DFT results

Q: What does r²SCAN+rVV10 give for La2PtBr2 (space group R-3m)?
A: The single-layer thickness (outermost atoms, center to center) is 7.34 Å, the lattice strain on going from bulk to free-standing monolayer is 0.0 %, the interlayer spacing in the crystal is 10.37 Å and the closest atomic contact between neighboring layers is 3.89 Å.

Q: What does r²SCAN+rVV10 give for C9H6N3O7Tb (space group P-1)?
A: The single-layer thickness (outermost atoms, center to center) is 13.59 Å, the interlayer spacing in the crystal is 9.91 Å and the closest atomic contact between neighboring layers is 1.81 Å.

Task: estimate the r²SCAN+rVV10 result for AlPS4 (aluminum thiophosphate) (space group C2/m).
Answer: single-layer thickness (outermost atoms, center to center) 3.67 Å, interlayer spacing in the crystal 6.15 Å and closest atomic contact between neighboring layers 3.63 Å

Task: estimate the r²SCAN+rVV10 result for Ta2CSb2 (space group R-3m).
Answer: single-layer thickness (outermost atoms, center to center) 6.89 Å, lattice strain on going from bulk to free-standing monolayer 0.0 %, interlayer spacing in the crystal 10.79 Å and closest atomic contact between neighboring layers 4.32 Å

Q: What does r²SCAN+rVV10 give for LaMnC (space group P4/nmm)?
A: The single-layer thickness (outermost atoms, center to center) is 5.14 Å, the lattice strain on going from bulk to free-standing monolayer is -0.7 %, the interlayer spacing in the crystal is 8.95 Å and the closest atomic contact between neighboring layers is 4.47 Å.

Q: What does r²SCAN+rVV10 give for C12H6F2N2O4Zn (space group Fdd2)?
A: The single-layer thickness (outermost atoms, center to center) is 8.75 Å, the interlayer spacing in the crystal is 4.97 Å and the closest atomic contact between neighboring layers is 2.28 Å.

Q: What does r²SCAN+rVV10 give for LaOI (lanthanum oxyiodide) (space group P4/nmm)?
A: The single-layer thickness (outermost atoms, center to center) is 6.16 Å, the lattice strain on going from bulk to free-standing monolayer is -0.3 %, the interlayer spacing in the crystal is 9.14 Å and the closest atomic contact between neighboring layers is 4.22 Å.

Q: What does r²SCAN+rVV10 give for AgV2S4 (space group P3m1)?
A: The single-layer thickness (outermost atoms, center to center) is 10.16 Å, the lattice strain on going from bulk to free-standing monolayer is 0.0 %, the interlayer spacing in the crystal is 13.18 Å and the closest atomic contact between neighboring layers is 3.51 Å.

Task: estimate the r²SCAN+rVV10 result for Sn2Te5 (space group C2/m).
Answer: single-layer thickness (outermost atoms, center to center) 3.07 Å, interlayer spacing in the crystal 5.91 Å and closest atomic contact between neighboring layers 3.40 Å

Q: What does r²SCAN+rVV10 give for NaYAt4 (space group P2/m)?
A: The single-layer thickness (outermost atoms, center to center) is 3.73 Å, the interlayer spacing in the crystal is 7.13 Å and the closest atomic contact between neighboring layers is 4.22 Å.

Q: What does r²SCAN+rVV10 give for Sr2IrSi (space group R3m)?
A: The single-layer thickness (outermost atoms, center to center) is 4.07 Å, the lattice strain on going from bulk to free-standing monolayer is 1.7 %, the interlayer spacing in the crystal is 8.35 Å and the closest atomic contact between neighboring layers is 4.69 Å.

Task: estimate the r²SCAN+rVV10 result for V2TeSe3 (space group Pm).
Answer: single-layer thickness (outermost atoms, center to center) 3.36 Å, interlayer spacing in the crystal 6.14 Å and closest atomic contact between neighboring layers 3.53 Å

Task: estimate the r²SCAN+rVV10 result for Cd(NH2)I (space group Pmma).
Answer: single-layer thickness (outermost atoms, center to center) 3.89 Å, interlayer spacing in the crystal 6.07 Å and closest atomic contact between neighboring layers 2.92 Å

Task: estimate the r²SCAN+rVV10 result for NbS2 (space group R3m) (layer: kind 3 of 3).
Answer: single-layer thickness (outermost atoms, center to center) 3.05 Å, interlayer spacing in the crystal 6.01 Å and closest atomic contact between neighboring layers 3.46 Å

Task: estimate the r²SCAN+rVV10 result for PtAuTe3 (space group P21/m).
Answer: single-layer thickness (outermost atoms, center to center) 6.49 Å, interlayer spacing in the crystal 9.22 Å and closest atomic contact between neighboring layers 3.56 Å

Q: What does r²SCAN+rVV10 give for TbH2Br (space group R-3m)?
A: The single-layer thickness (outermost atoms, center to center) is 7.09 Å, the lattice strain on going from bulk to free-standing monolayer is 0.0 %, the interlayer spacing in the crystal is 10.28 Å and the closest atomic contact between neighboring layers is 3.86 Å.